DFT results

compound & space group & theory & remark & top zone-centre optical mode [cm⁻¹] \\
\hline
Cl4 H1 Na5 & R$\bar{3}$m, no. 166 & PET-OMat-S+D3(BJ) (machine-learned potential) & without LO-TO splitting & 732 \\
Ag3 Cu2 & I4/mmm, no. 139 & PBEsol & without LO-TO splitting & 221 \\
Cu2GeSSe2 & Imm2 & PBEsol & without LO-TO splitting & 295 \\
Al1 Se8 V4 & F$\bar{4}$3m, no. 216 & PBEsol & without LO-TO splitting & 364 \\
Cu1 Ga2 Sc2 & C2/m, no. 12 & PBEsol & without LO-TO splitting & 260 \\
Ge1 La1 N1 Ni1 & P4/nmm, no. 129 & PBEsol & without LO-TO splitting & 605 \\
YNi2In & R-3m & MACE-MPA-0 (machine-learned potential) & without LO-TO splitting & 182 \\
Al2 Mo3 Ti3 & R32, no. 155 & PBEsol & without LO-TO splitting & 337 \\